At the r²SCAN+rVV10 level, tetragonal LiOH(001) covered by cubic TiN(100) shows a minimum interfacial distance of 1.81 angstrom and an interfacial dipole shift of 1.35 eV. At the r²SCAN+rVV10 level, orthorhombic NiGe(001) covered by cubic V3Sb(100) shows a work of separation W_sep of 3.14 J m-2, a minimum interfacial distance of 2.29 angstrom and a Φ(V3Sb) − Φ(NiGe) of -1.02 eV. According to r²SCAN+rVV10, P63/mmc La(0001) on P63mc AlN(10-10) has a minimum interfacial distance of 2.52 angstrom and an interfacial dipole shift of -0.220 eV. At the r²SCAN+rVV10 with HSE06 band edges level, a cubic TaN(100) contact on cubic BN(110) (remark: this method failed a lab check: a barrier's change between two metals on one substrate) shows a Schottky barrier to the conduction band of 3.42 eV and a Schottky barrier to the valence band of 2.38 eV. According to r2SCAN, TaIr6Ga in Fm-3m has a theoretical density of 20.06 g/cm^3, an energy relative to competing phases of 90 meV atom⁻¹, a crystal binding energy relative to isolated atoms of 7.09 eV/atom and a density of states at the Fermi energy of 0.64 per eV per atom. Experiment gives HfSi (FeB type, Pnma) a density of 10.27 g/cm³. At the r2SCAN level, HfSi in I41/amd shows a theoretical density of 10.16 g/cm^3, an energy relative to competing phases of 11 meV atom⁻¹, a crystal binding energy relative to isolated atoms of 6.36 eV/atom and a density of states at the Fermi energy of 0.26 per eV per atom. At the r²SCAN+rVV10 with HSE06 band edges level, Cmcm Sr2Ta2O7(010) on P4/nmm Bi2OS2(001) shows a band offset VBM(Sr2Ta2O7) − VBM(Bi2OS2) of -2.49 eV and a band offset CBM(Sr2Ta2O7) − CBM(Bi2OS2) of 0.933 eV. At the r²SCAN+rVV10 level, bilayer AgBiP2Se6 (remark: this method failed a lab check: work of separation) shows an ideal work of separation of 0.261 J m-2. Experiment gives In on GaSb a Schottky barrier for electrons of 0.6 eV (300 K, n-type; average where reported values spread). According to r²SCAN+rVV10 with HSE06 band edges, a body-centered tetragonal In(101) contact on cubic GaSb(111)B, coincidence cell 2 (remark: this method failed a lab check: a barrier's change between two metals on one substrate) has a Schottky barrier to the conduction band of 0.647 eV and a Schottky barrier to the valence band of -0.0331 eV. According to a dielectric-dependent hybrid+SOC, AgTaO3/CaSnO3 on GdScO3(001) (remark: this method failed a lab check: barrier for electrons) has a band offset CBM(CaSnO3) − CBM(AgTaO3) of 0.354 eV. According to r²SCAN+rVV10, monoclinic ZnV2O6(001) covered by α-Al(110) (remark: this method failed a lab check: work of separation) has a work of separation W_sep of 1.41 J m-2. According to r2SCAN, TiTa2VC2 in P3m1 has a formation energy of -0.6 eV/atom.